Calculations on the gas-phase dissociation InH2(OEt)⁺ → InH(OEt)⁺ + H with ωB97M-V//ωB97X-D3(BJ) (remark: not checked against measurements) yield a dissociation energy at 0 K of 1.14 eV.
Calculations on the gas-phase dissociation Al(NMe2)3⁺ → Al(NMe2)2⁺ + NMe2 with ωB97M-V//ωB97X-D3(BJ) (remark: not checked against measurements) yield a dissociation energy at 0 K of 2.68 eV.
Calculations on the gas-phase dissociation TaCl5(py)⁻ → TaCl4(py)⁻ + Cl (py: pyridine) with ωB97M-V//ωB97X-D3(BJ) (remark: not checked against measurements) yield a dissociation energy at 0 K of 4.33 eV.
Calculations on the Ge(NH<sub>2</sub>)<sub>2</sub>⁺ + NH<sub>2</sub> dissociation channel of isolated Ge(NH<sub>2</sub>)<sub>3</sub>⁺ with ωB97M-V//ωB97X-D3(BJ) (remark: not checked against measurements) yield a dissociation energy at 0 K of 4.05 eV.
With ωB97M-V//ωB97X-D3(BJ), we obtain for the gas-phase dissociation WCp(CO)2⁺ → WCp(CO)⁺ + CO (remark: not checked against measurements; a ground state's spin is unsure) a dissociation energy at 0 K of 2.03 eV.
With ωB97M-V//ωB97X-D3(BJ), we obtain for the gas-phase dissociation Fe(CO)4(NCMe)⁺ → Fe(CO)3(NCMe) + CO⁺ (NCMe: acetonitrile) (remark: not checked against measurements; the double hybrid and the other functionals disagree; far from the other functionals) a dissociation energy at 0 K of 9.01 eV.
Calculations on the gas-phase dissociation Ni(EtCp)⁻ → Ni⁻ + EtCp with ωB97M-V//ωB97X-D3(BJ) (remark: not checked against measurements; a ground state's spin is unsure) yield a dissociation energy at 0 K of 2.33 eV.
With ωB97M-V//ωB97X-D3(BJ), we obtain for RuHCl⁺ → H⁺ + RuCl in the gas phase (remark: not checked against measurements; unsure, as CCSD(T) disagrees) a dissociation energy at 0 K of 7.22 eV.
Calculations on the gas-phase dissociation Ir(EtCp)(CO)2⁻ → Ir(CO)2 + EtCp⁻ with ωB97M-V//ωB97X-D3(BJ) (remark: not checked against measurements) yield a dissociation energy at 0 K of 2.42 eV.
Calculations on the gas-phase dissociation Mg(SH)⁺ → Mg⁺ + SH with ωB97M-V//ωB97X-D3(BJ) (remark: not checked against measurements) yield a dissociation energy at 0 K of 2.33 eV.
With ωB97M-V//ωB97X-D3(BJ), we obtain for the gas-phase dissociation NbCl5(AsH3)⁺ (in loosely held pieces) → NbCl4(AsH3) + Cl⁺ (remark: not checked against measurements; DFT may falsely share the charge between the ion's pieces) a dissociation energy at 0 K of 6.57 eV.
With ωB97M-V//ωB97X-D3(BJ), we obtain for the dissociation of gas-phase GeCl<sub>3</sub>I⁺ into GeCl<sub>3</sub>⁺ and I (remark: not checked against measurements) a dissociation energy at 0 K of 1.09 eV.